First-principles data

LAK predicts that SnPbGeSi (I2₁2₁2₁) (remark: doubtful: it includes the strain energy of another functional's geometry) has an enthalpy of mixing ΔH_mix from the I212121 end members Sn₂GeSi and Pb₂GeSi of -2.829 meV/atom. HSE06 gives SnPb3Ge2Si2 (C2) (remark: doubtful: it includes the strain energy of another functional's geometry) an enthalpy of mixing ΔH_mix from the I212121 end members Sn₂GeSi and Pb₂GeSi of 1.000 meV/atom.